DFT results

r2SCAN meta-GGA gives an O atom (bonded to 1 In, 1 Ga and 2 Zn; 2.47 Å from the defect) at an O vacancy with one H 2.7 Å away (charge -1; as H on metal; the missing O was bonded to 2 In and 2 Zn; the metals nearest to the vacant site are In at 1.7 Å, Zn at 1.9 Å, In at 2.0 Å, Zn at 2.7 Å and Ga at 3.6 Å) in a-InGaZnO (In:Ga:Zn = 5:1:6) (remark: not checked against measurements; a learned potential made the glass; it may ionize in a larger cell; metals trap two of the electrons, and in HSE06 such forms are almost never as stable as charge +1; without the cell's charged background, about 0.2 eV higher per unit of positive charge; with the core hole its sign may differ) an O 1s binding energy shift without final-state effects, relative to the O average in the defect-free film of 0.02 eV and an initial-state O 1s core-level binding energy shift relative to the same atom in the defect-free structure of -0.12 eV.

HSE06 hybrid DFT gives technetium incorporated on the gallium sublattice in cubic gallium arsenide (net spin moment: 1 μB for charge +1, 0 μB for charge 0) (remark: such energies were too low in their lab check) a vertical luminescence energy for conduction-band electron capture, initial defect charge +1 of 1.14 eV, an optical ionization energy (vertical) for electron detrapping from charge 0 of 1.29 eV, a vertical emission energy for recombination of a valence band hole with the defect in charge state 0 of 0.06 eV and a vertical photoionization energy for hole emission from charge state +1 of 0.21 eV.

PW6B95-D3(BJ)//ωB97X-D3(BJ) gives the RhF₆·(CH₃)₃CNH₂ adduct preceding gas-phase protolysis to Rh((CH₃)₃CNH)F₅ and HF (multiplicity = 4) (remark: not checked against measurements) an enthalpy at 298 K with respect to the infinitely separated reactants of -222.8 kJ mol⁻¹.

DFT (PBEsol) gives an ordered alloy with Fe on 1 of 8 Ti sites in TiN (Fm-3m) (neutral Ti7FeN8 cell of symmetry Fm-3m, in tension along [100], other stresses relaxed) a true stress at 13.1% tensile strain of 31.9 GPa, a true stress at 13.4% tensile strain of 31.8 GPa and a true stress at 13.8% tensile strain of 29.6 GPa.

r2SCAN meta-GGA gives an O atom (neighbours Ga at 1.86 Å (which has 4 O), Ga at 1.87 Å (4 O), Ga at 1.92 Å (4 O); 2.07 Å from the defect) at an O vacancy (charge +2; the missing O was bonded to 3 Ga; nearest metals Ga at 2.1 Å, Ga at 2.2 Å, Ga at 3.0 Å, Ga at 3.1 Å and Ga at 3.3 Å) in amorphous Ga2O3 (remark: not checked against measurements; a learned potential made the glass; without the cell's charged background, about 0.2 eV higher per unit of positive charge; with the core hole its sign may differ) an O 1s binding energy shift without final-state effects, relative to the O average in the defect-free film of 1.07 eV and an initial-state O 1s core-level binding energy shift relative to the same atom in the defect-free structure of 1.35 eV.

HSE06-D3(BJ)//r2SCAN+rVV10 gives the reaction Mn* + 2 Cl* + C2H6(g) → Mn vacancy + MnCl(C2H5)(g) + HCl(g) at a top Mn atom (originally bonded to 5 Cl) on MnCl₂ (101̄4) (simulation cell with a 1.58 nm² cross-section parallel to the surface) (remark: r2SCAN+rVV10 missed its lab check on which materials etch) an overall ΔE per removed atom of 5.18 eV.

r2SCAN+rVV10 predicts that layered hexagonal phase of GaN containing calcium at 8.33% and hafnium at 8.33% of the cation sites, constrained to stay flat (in-plane lattice fixed to that of wurtzite (0001) at -2% biaxial strain, one Ga₄₀Ca₄Hf₄N₄₈ special quasirandom structure) (remark: not checked against measurements) has an a of 3.197 Å and a c-axis lattice constant of 5.313 Å.

HSE06 ΔSCF on r2SCAN+rVV10 geometries gives a C atom (in a molecule with no bond to the surface; bonded to H, 2 C and Co; one of 5 alike) of intact adsorbed CoCp(CO)2 on (0001)-oriented α-Al₂O₃ with its surface hydroxylated to 15.3 bridging OH per nm² (areal coverage of 0.73 per square nanometer) (remark: its lab check passed, but had no case like this) an EB(C 1s) (adsorbate-free surface E_vac = 0, calibrated to one experimental line) of 289.98 eV.